Computed values

Q: What does PBEsol ΔSCF on r2SCAN+rVV10 geometries give for a surface Hf atom (bonded to 6 O, and to Cl of the adsorbate; 3.1 Å below the adsorbate-free surface's top heavy atom) beside the adsorbed product of the step O-H* + HfCl4 → O-HfCl3* + HCl on amorphous HfO₂ with 6.7 OH groups/nm² (coverage 0.84 × 10¹⁴ cm⁻²) (remark: its lab check passed, but had no case like this; one small patch, and a learned potential made the glass; its calibration, in a metal, may not carry over; the product may have lower forms; less sure for a transition metal in a compound)?
A: The Hf 4f7/2 BE (vs. E_vac of the adsorbate-free surface, one-point calibration to experiment) is 20.67 eV.